Computed values

PET-OMat-S (machine-learned potential) run on Nb3Ta2C5 [R-3m], +1% biaxial strain in the (0001) plane finished: strain energy = 3.445 meV/atom, average in-plane stress (tensile positive) = 4.842 GPa